{"formula": "Be2GeP4Sn", "sg": "I-4", "xc": "r²SCAN", "Sn-site Vzz [×10²¹ V/m²]": -0.147, "quadrupole asymmetry parameter for tin": 0.00, "Ge-site Vzz [×10²¹ V/m²]": 1.01, "quadrupole asymmetry parameter for germanium": 0.00, "magnitude of the Ge quadrupole coupling constant [MHz]": 4.77, "max. NQR freq. (Ge) [MHz]": 0.795}
{"formula": "KLaO3Pd", "sg": "C2/m", "xc": "r²SCAN", "bulk/shear modulus ratio": 1.83, "longitudinal speed of sound [km s⁻¹]": 4.86, "shear sound velocity [km s⁻¹]": 2.73, "mean sound velocity vm [km s⁻¹]": 3.04, "Debye characteristic temperature [K]": 359, "minimum lattice contribution to the thermal conductivity [W/m-K]": 0.90}
{"formula": "Hf3Rh4Zn", "sg": "R-3m", "xc": "r²SCAN", "mean atoms-in-molecules (AIM) charge on Hf [e]": 1.71, "mean atoms-in-molecules (AIM) charge on Rh [e]": -1.33, "mean atoms-in-molecules (AIM) charge on Zn [e]": 0.19}
{"formula": "CuHf4Ru3", "sg": "Pmmm", "xc": "r²SCAN", "interband ε2 at 0.5 eV": 33, "interband ε2 at 0.75 eV": 21, "interband ε2 at 1 eV": 24, "interband ε2 at 1.25 eV": 32, "interband ε2 at 1.5 eV": 29, "interband ε2 at 2 eV": 22}
{"formula": "HfTiZn", "sg": "P4/mmm", "xc": "r²SCAN", "average Bader volume per Hf atom [Å^3]": 20.3, "average Bader volume per Ti atom [Å^3]": 13.2, "average Bader volume per Zn atom [Å^3]": 19.9}
{"formula": "SrGe2O3S2", "sg": "P21/c", "xc": "r²SCAN", "C44 [GPa]": 35.6, "C55 [GPa]": 19.6, "C66 [GPa]": 21.8, "C15 [GPa]": 8.4, "C25 [GPa]": 3.5, "C35 [GPa]": 9.2}
{"formula": "Bi4Ir2O11", "sg": "P-1", "xc": "r²SCAN", "cell volume per atom [Å³/atom]": 13.9}
{"formula": "CrH5Na2", "sg": "Pnma", "xc": "r²SCAN", "n-type DOS effective mass [m0]": 3.0, "Nc at 300 K [cm^-3]": 1.3e+20, "E(next same-spin CB) − E(lowest CB) [eV]": 0.00, "effective hole mass for density of states calculations [m0]": 31, "effective valence band density of states (300 K) [cm^-3]": 4.4e+21, "energy separation to the next valence band of the same spin [eV]": 0.00}
{"formula": "HfNbS4", "sg": "C2/m", "xc": "r²SCAN+rVV10", "average Bader volume per Hf atom [Å^3]": 11.9, "average Bader volume per Nb atom [Å^3]": 12.3, "average Bader volume per S atom [Å^3]": 25.1}
{"formula": "Cu4InZn8", "sg": "I4/mmm", "xc": "r²SCAN", "average Bader volume per Cu atom [Å^3]": 13.1, "average Bader volume per Zn atom [Å^3]": 13.9, "average Bader volume per In atom [Å^3]": 20.5}
{"formula": "AlC2GaNb4", "sg": "P-6m2", "xc": "r²SCAN", "interband ε2 at 0.5 eV": 26, "interband ε2 at 0.75 eV": 24, "interband ε2 at 1 eV": 20, "interband ε2 at 1.25 eV": 22, "interband ε2 at 1.5 eV": 19, "interband ε2 at 2 eV": 16}
{"formula": "Al2IrPd", "sg": "P4/mmm", "xc": "r²SCAN", "reflectance at a wavelength of 450 nm [%]": 33, "reflectance at a wavelength of 550 nm [%]": 47, "reflectance at a wavelength of 633 nm [%]": 56, "reflectance at a wavelength of 650 nm [%]": 58}
{"formula": "Au6MgZn12", "sg": "R-3", "xc": "r²SCAN", "number of electrons in occupied 5d states per Au atom": 9.8, "DOS-weighted average of E − EF over occupied Au 5d states [eV]": -5.33, "number of electrons in occupied 3d states per Zn atom": 10, "DOS-weighted average of E − EF over occupied Zn 3d states [eV]": -7.81}
{"formula": "IrMnV2", "sg": "F-43m", "xc": "r²SCAN", "remark": "metallic, and in good metals electrons carry most of the heat", "bulk/shear modulus ratio": 1.80, "longitudinal speed of sound [km s⁻¹]": 5.66, "shear sound velocity [km s⁻¹]": 3.19, "mean sound velocity vm [km s⁻¹]": 3.55, "Debye characteristic temperature [K]": 442, "minimum lattice contribution to the thermal conductivity [W/m-K]": 1.2}
{"formula": "GaI6Rb5", "sg": "C2/m", "xc": "r²SCAN+rVV10", "E_f [eV per atom]": -1.46}
{"formula": "Ca3Na2O16Si6", "sg": "P-1", "expt.": "formation enthalpy -8363.8 kJ/mol (298 K)", "xc": "r²SCAN", "E_f [eV per atom]": -3.06}
{"formula": "Au4Ba3Ca4", "sg": "Immm", "xc": "r²SCAN", "abs. cross section per particle volume (small sphere in water, 400–700 nm) [μm²/μm³]": 55, "abs. cross section per particle volume (small sphere in water, 700–1350 nm) [μm²/μm³]": 6.4}
{"formula": "I3La2O", "sg": "C2/m", "xc": "r²SCAN+rVV10", "average Bader volume per La atom [Å^3]": 23.2, "average Bader volume per O atom [Å^3]": 15.1, "average Bader volume per I atom [Å^3]": 46.2}
{"formula": "Au2CaY3", "sg": "Pmc21", "xc": "r²SCAN", "E_f [eV per atom]": -0.68}
{"formula": "AcNiPuS4", "sg": "P-1", "xc": "r²SCAN shifted to the HSE06 gap", "calculated absorption onset relative to the band gap [eV]": 0.15, "direct-transition absorption onset at α = 10 × 10⁴ cm⁻¹ [eV]": 1.43, "absorption coefficient at 589 nm from direct transitions [per μm]": 35, "theoretical maximum power conversion efficiency of a 0.5 μm thick solar cell from direct absorption [%]": 28.1}
{"formula": "RhTa2Ti5", "sg": "Fmm2", "xc": "r²SCAN", "Fermi-level density of states g(EF) in the presence of SOC [per eV per atom]": 1.26, "atomization energy per atom with SOC [eV per atom]": 5.58}
{"formula": "Hf3Zr3PtBi2", "sg": "P-62m", "xc": "r²SCAN", "reflectance at a wavelength of 450 nm [%]": 46, "reflectance at a wavelength of 550 nm [%]": 54, "reflectance at a wavelength of 633 nm [%]": 55, "reflectance at a wavelength of 650 nm [%]": 56}
{"formula": "YMg2Ga9", "sg": "P4/mmm", "xc": "r²SCAN", "number of electrons in occupied 4d states per Y atom": 2.4, "DOS-weighted average of E − EF over occupied Y 4d states [eV]": -2.78, "number of electrons in occupied 4s states per Ga atom": 1.2, "DOS-weighted average of E − EF over occupied Ga 4s states [eV]": -5.85, "number of electrons in occupied 4p states per Ga atom": 2.1, "DOS-weighted average of E − EF over occupied Ga 4p states [eV]": -3.72}
{"formula": "LiS6Te2Tl3", "sg": "C2/m", "xc": "r²SCAN", "effective mass mn* for electrons 5° away from [10−1] [m0]": 0.092, "effective mass mn* for electrons 2° away from [101] [m0]": 0.27, "effective electron mass in the b direction [m0]": 0.37}
{"formula": "B2BaHfO6", "sg": "R-3c", "xc": "r²SCAN + spin-orbit coupling", "hole-band spin splitting [meV]": 0.00, "linear-in-k valence-band spin-splitting parameter [eV Å]": 0.00, "conduction band spin-splitting energy [meV]": 0.00, "linear spin-splitting coefficient of the conduction band [eV Å]": 0.00}
{"formula": "Cl6CsKNp", "sg": "P-31c", "xc": "r²SCAN+U", "Np magnetic moment [Bohr magnetons]": 2.88}
{"formula": "Na2AgAlP2", "sg": "Ibam", "xc": "r²SCAN", "n-type DOS effective mass [m0]": 0.20, "Nc at 300 K [cm^-3]": 2.2e+18, "CB1–CB2 separation [eV]": 0.39, "effective mass of holes [m0]": 0.44, "effective hole mass for density of states calculations [m0]": 0.63, "effective valence band density of states (300 K) [cm^-3]": 1.2e+19}
{"formula": "F6NpPb", "sg": "Fm-3m", "xc": "HSE", "calculated direct band gap [eV]": 4.27}
{"formula": "FeGe2La6S14", "sg": "P3", "xc": "r²SCAN", "electron band mass [m0]": 6.90}
{"formula": "AlIMgO6", "sg": "P-31c", "xc": "r²SCAN", "Mg-site Vzz [×10²¹ V/m²]": -0.155, "quadrupole asymmetry parameter for magnesium": 0.00, "magnitude of the Mg quadrupole coupling constant [MHz]": 0.745, "max. NQR freq. (Mg) [MHz]": 0.223, "Al-site Vzz [×10²¹ V/m²]": 0.67, "quadrupole asymmetry parameter for aluminum": 0.00}
{"formula": "InPd5", "sg": "C2/m", "xc": "r²SCAN", "In-site Vzz [×10²¹ V/m²]": 0.92, "quadrupole asymmetry parameter for indium": 0.46, "magnitude of the In quadrupole coupling constant [MHz]": 17.2, "max. NQR freq. (In) [MHz]": 2.82}
{"formula": "Cu2I8Pu", "sg": "C2/m", "xc": "r²SCAN+U+rVV10", "energy above the convex hull [meV/atom]": 44, "density ρ [g/cm³]": 5.33, "ΔHf (incl. SOC) [eV per atom]": -0.607}